First-principles data

Compound & Space group & Theory & Result \\
\hline
TiNi6Pd & P4/mmm & r²SCAN & mean net atomic charge of Ti from Bader analysis 1.45 e; mean net atomic charge of Ni from Bader analysis -0.18 e; mean net atomic charge of Pd from Bader analysis -0.37 e \\
Sc3AgAu2 & P-3m1 & r²SCAN & mean net atomic charge of Sc from Bader analysis 1.63 e; mean net atomic charge of Ag from Bader analysis -1.17 e; mean net atomic charge of Au from Bader analysis -1.86 e \\